## amorphous Se<sub>58</sub>Ge<sub>22</sub>As<sub>20</sub>
r2SCAN with HSE06's shift results
remark: a learned potential made the glass; this method failed a lab check: Tauc gap, between like materials
calculated optical band gap (Tauc): 1.61 eV

## amorphous Sb19Ge18Se45Te18
r2SCAN results
remark: a learned potential made the glass
static dielectric constant ε<sub>0</sub>: 19.3

## amorphous As29Ga18S53
r2SCAN+rVV10 results
remark: a learned potential made the glass
dens.: 3.455 g/cm3
modulus of elasticity: 27.2 GPa
average atomic coordination: 2.80
average bond distance: 2.314 Å
ΔE<sub>form</sub>: -0.304 eV/atom

## amorphous Ta<sub>2</sub>O<sub>5</sub>-HfO<sub>2</sub> (molar ratio 40.8:59.2)
r2SCAN with HSE06's shift results
remark: a learned potential made the glass
calculated optical band gap (Tauc): 4.72 eV
index of refraction (n) for 633 nm light: 2.087